Calculated properties

crystal; case; theory; remark; result
Mo(OH)Cl4* on Mo(321); -; rev-vdW-DF2; some starts fell apart, so it may be short-lived; "total net Bader charge summed over the adsorbate atoms -1.79 e; work function change upon adsorption at one adsorbate per 1.11 nm² 0.63 eV; highest harmonic vibrational frequency of the adsorbate 3364 cm^-1"
W(CO)6 adsorbed on Ru(0001), with a full layer of H in fcc hollows; coverage 0.99 per nm², intact; r²SCAN+rVV10; -; "q_ads (Bader, net) -0.04 e; ΔWF on adsorption -0.09 eV"
Mo(CO)6 adsorption complex on OH-covered amorphous HfO2, with 6.7 OH groups/nm²; adsorbed without dissociation, 0.84/nm²; r²SCAN+rVV10; one small patch, and a learned potential made the glass; "q_ads (Bader, net) -0.03 e; vacuum energy level shift on adsorption -0.02 eV"
H2O adsorbed on TiN(111), with a full layer of NH in the places of the next N; coverage 1.08 per nm², intact; r²SCAN+rVV10; an idealized termination; "q_ads (Bader, net) -0.02 e; ΔWF on adsorption 0.37 eV"
MoOCl4 adsorbed on Si(100)-(2×1), with one Cl on each dimer atom; coverage 0.85 per nm², intact; r²SCAN+rVV10; the gap nearly closes, so it's sensitive to the cell and method; "q_ads (Bader, net) -0.01 e; vacuum energy level shift on adsorption 0.23 eV"
Br* on N-precovered, Al/Sc-terminated Al3Sc(111) (12.1 N/nm²); lateral cell area: 1.16 nm²; rev-vdW-DF2; "the surface itself rearranges; the layer rearranges into a lower form than its reference; an adsorbed state may be short-lived; the layer has a lower arrangement that the search missed; may include a further rebuilding of the surface"; "total net Bader charge summed over the adsorbate atoms -0.80 e; adsorption-induced work function shift Δφ 0.31 eV; highest harmonic vibrational frequency of the adsorbate 160 cm^-1"
Cu(111) with adsorbed ZnCl2 and no other surface species or termination layer; adsorbed without dissociation, 1.14/nm²; r²SCAN+rVV10; at best metastable, as a reacted form is lower in r2SCAN+rVV10; "q_ads (Bader, net) -0.44 e; ΔWF on adsorption 0.23 eV"
AlMeCl2 adsorbed on bare W(110); adsorbed without dissociation, 0.88/nm²; r²SCAN+rVV10; at best metastable, as a reacted form is lower in r2SCAN+rVV10; "q_ads (Bader, net) -0.16 e; ΔWF on adsorption -0.19 eV"
Mo2N(001) slab (β phase, Mo/N termination) with Mo(NH2)Cl3 adsorbed; -; rev-vdW-DF2; -; "total net Bader charge summed over the adsorbate atoms -1.12 e; work function change upon adsorption at one adsorbate per 1.08 nm² 0.01 eV; highest harmonic vibrational frequency of the adsorbate 3397 cm^-1"
CCOH* on Ir(211); -; rev-vdW-DF2; -; "total net Bader charge summed over the adsorbate atoms -0.44 e; work function change upon adsorption at one adsorbate per 1.09 nm² -0.29 eV; highest harmonic vibrational frequency of the adsorbate 3613 cm^-1"
cyclo[C(CH2CH3)CH2CH2CHCH] adsorbed on the mixed Ru/Si-terminated (110) surface of CsCl-type RuSi; -; rev-vdW-DF2; -; "total net Bader charge summed over the adsorbate atoms -0.24 e; work function change upon adsorption at one adsorbate per 0.97 nm² -0.97 eV; highest harmonic vibrational frequency of the adsorbate 3020 cm^-1"
BF3 on θ-TaN(0001) capped by one full layer of NH standing in for the next N layer; adsorbed without dissociation, 1.12/nm²; r²SCAN+rVV10; "an idealized termination; a bond of the surface opens"; "q_ads (Bader, net) -0.11 e; ΔWF on adsorption 1.80 eV"
Rh(111) with adsorbed SiHCl3 and no other surface species or termination layer; adsorbed without dissociation, 1.01/nm²; r²SCAN+rVV10; at best metastable, as a reacted form is lower in r2SCAN+rVV10; "q_ads (Bader, net) 0.02 e; ΔWF on adsorption -1.10 eV"
CH3CH2CHC on the Ni/Si-terminated NiSi(010) surface (b < a < c setting); -; rev-vdW-DF2; -; "total net Bader charge summed over the adsorbate atoms -1.35 e; work function change upon adsorption at one adsorbate per 1.16 nm² -0.49 eV; highest harmonic vibrational frequency of the adsorbate 3014 cm^-1"
EtCOOH adsorbed on dried amorphous SiO2, with strained, exposed Si and 1.4 free OH per nm²; adsorbed without dissociation, 0.69/nm²; r²SCAN+rVV10; "one small patch, and a learned potential made the glass; the surface is metastable, as it has a lower form; at best metastable, as a reacted form is lower in r2SCAN+rVV10"; "q_ads (Bader, net) -0.04 e; vacuum energy level shift on adsorption -0.83 eV"
AlMe3 adsorbed on fluorinated anatase TiO2(101), with 5.2 terminal F and 5.2 bridging F per nm²; adsorbed without dissociation, 0.86/nm²; r²SCAN+rVV10; "the gap nearly closes, so it's sensitive to the cell and method; at best metastable, as a reacted form is lower in r2SCAN+rVV10"; "q_ads (Bader, net) 0.96 e; vacuum energy level shift on adsorption -1.54 eV; adsorbate magnetic moment, Hirshfeld spin analysis, magnitude 0.99 Bohr magnetons"
CH2CCH adsorbed on Si-terminated NiSi2(111); -; rev-vdW-DF2; -; "total net Bader charge summed over the adsorbate atoms -1.95 e; work function change upon adsorption at one adsorbate per 1.15 nm² -0.30 eV; highest harmonic vibrational frequency of the adsorbate 3012 cm^-1"